With HSE06, we obtain for an isolated sheet of SnSSe a calculated energy gap of 1.55 eV.
Calculations on sodium peroxide (NaO) (#189) (-2.4% equibiaxial strain in (112̄0)) with LDA yield a calculated energy gap of 1.89 eV.
With PBE0, we obtain for perovskite-type rubidium niobate (#38) a calculated energy gap of 4.26 eV.
Calculations on ordered W₀.₂₅Mo₀.₇₅SSe (#6) with HSE06@PBE yield a calculated energy gap of 1.18 eV.
Calculations on ordered Sb₂Se₀.₅Te₂.₅ (#8) (pressurized to 1 GPa) with PBEsol+D3 yield a calculated energy gap of 0.00 eV.
With r2SCAN, we obtain for cubic perovskite lead zirconate a calculated energy gap of 2.84 eV.
With HSE06@PBE, we obtain for ordered Ba₀.₅Ca₀.₅ZrO₃ (#123) a calculated energy gap of 5.09 eV.
Calculations on germanium telluride (GeTe) (#62) with LDA yield a calculated energy gap of 0.59 eV. Experiment gives GeTe (amorphous) an optical gap of 0.7 eV (amorphous).